DFT results

Formula; Space group; System; expt.; Theory; Remark; Result
rock-salt silver fluoride; -; -; -; DFT (PBE); -; average electron speed at the Fermi level 2.112 10⁵ m/s
Nb2CuAl; Pmmm; -0.5% biaxial strain in the (001) plane; -; BLYP; doubtful; average electron speed at the Fermi level 3.488 10⁵ m/s
fcc aluminum; -; -; -; PBE+rVV10L; doubtful; average electron speed at the Fermi level 14.41 10⁵ m/s
AsInPSb; No. 25; +1.5% (010) biaxial strain, out-of-plane dimension fixed; -; DFT (PBEsol); doubtful; average electron speed at the Fermi level 6.272 10⁵ m/s
NiAl2; P-3m1; +1.5% biaxial strain in the (0001) plane, other dimensions held; -; AM05; doubtful; average electron speed at the Fermi level 5.739 10⁵ m/s
Ga3Y; No. 221; cell parameters taken from ScGa3; -; DFT (LDA); doubtful; average electron speed at the Fermi level 7.029 10⁵ m/s
GeNiSe2; No. 99; -; -; r2SCAN+rVV10; -; average electron speed at the Fermi level 4.789 10⁵ m/s
manganese telluride (MnTe); No. 194; -; ordered moment 5 μB (NiAs type, for Mn); PW91; -; "average electron speed at the Fermi level 3.288 10⁵ m/s; largest local spin magnetic moment μ_spin 3.814 μ_B"
GaLi3; No. 225; -; -; DFT (PBEsol); doubtful; average electron speed at the Fermi level 8.179 10⁵ m/s
BiNaTe2; No. 123; -; -; rSCAN; doubtful; average electron speed at the Fermi level 3.339 10⁵ m/s
AgCuAl2; R3m; -; -; AM05; doubtful; average electron speed at the Fermi level 8.154 10⁵ m/s
B2 ruthenium aluminide; -; -; -; DFT (PBE); doubtful; average electron speed at the Fermi level 5.492 10⁵ m/s
HoB2; P6/mmm; -; -; DFT (LDA); -; "average electron speed at the Fermi level 0.692 10⁵ m/s; largest local spin magnetic moment μ_spin 4.039 μ_B"
HfN; F-43m; -; -; DFT (PBEsol); doubtful; average electron speed at the Fermi level 7.447 10⁵ m/s
Ag2Hg; P-6m2; -; -; DFT (r2SCAN); doubtful; average electron speed at the Fermi level 12.57 10⁵ m/s
CuO2Sn; No. 99; -; -; r2SCAN+rVV10; -; average electron speed at the Fermi level 4.181 10⁵ m/s